First-principles data

When SnTiBa2O6 [Fm-3m, no. 225] is calculated with PET-OMat-S (machine-learned potential), the volume per atom is 13.9 Å³ per atom.